First-principles data

Q: What does PBEsol+DMFT at 600 K give for Rh5V3O16 (Cmmm) (double counting: following, bands: pbesol, kelvin: 600) (remark: with its metals' d counts shifted unequally)?
A: The quasiparticle renormalization factor Z (DMFT) is 0.83.